DFT results

DFT (PBEsol) predicts that the (001) surface of In3Te (Pnma) (16.1 Å film) (remark: doubtful) has a DOS near E_F (about ±0.2 eV) of 0.362 states/eV per atom.
r2SCAN meta-GGA gives the (11-20) BaGa₂Ge₂ surface (#164) (thickness t = 10.8 Å) an average nearest-neighbor distance ⟨d_NN⟩ of 2.675 angstrom, a film thickness (nucleus to nucleus) of 8.954 angstrom and a minimum distance between any two atoms of 2.457 angstrom.
LDA (VWN) predicts that CuAgSn₈ (#21) has a DOS near E_F (about ±0.4 eV) of 0.458 states/eV per atom.
r2SCAN meta-GGA gives the point defect La_Y in MgYSc₄ (#123) (1/4 substitution) an a-axis lattice constant of 3.402 angstrom, a c of 13.45 angstrom, an average distance from the dopant site to its 12 nearest neighbors of 3.437 angstrom and a ΔV_atom/V_atom of 0.436 %.
HSE06 hybrid DFT predicts that the point defect Sc_Zr (site 2 of 3) in HfZrC₂ (#156) (1/9 substitution) has a DOS near E_F (about ±0.4 eV) of 0.123 states/eV per atom.
r2SCAN meta-GGA predicts that the point defect Ge_Al (next to 6 Al, 4 Cu and 4 Rh) in RhCu₂Al₃ (#123) (1/12 substitution) has a substitutional energy of 1.70 eV.
r2SCAN meta-GGA gives the (010) Ba₆PN₂ surface (#12) (thickness t = 8.2 Å) a specific surface energy of 0.27 J/m².
r2SCAN meta-GGA predicts that Sn substituting for Bi (site 1 of 2) in AuBi2As (R3m) (12.5% Sn) has a DOS near E_F (about ±0.4 eV) of 0.440 states/eV per atom.
optB88-vdW predicts that the point defect S_Te in ZrTe (#187) (1/18 substitution) (remark: doubtful: it includes the strain energy of another functional's geometry) has a substitutional energy of -1.09 eV.
DFT (PBEsol) gives the point defect Ir_Co in ZnCo₂O₄ (#141) (1/8 substitution) an a-axis lattice constant of 5.741 angstrom, a c of 8.117 angstrom, an average distance from the dopant site to its 6 nearest neighbors of 2.026 angstrom and a ΔV_atom/V_atom of 2.800 %.
DFT (PBEsol) predicts that Ba₄SnGe₃O₁₂ (#1) has a m_e* of 0.52 m_0.
vdW-DF predicts that SrVAlS₄ (#125) has a formation energy of -1.58 eV/atom.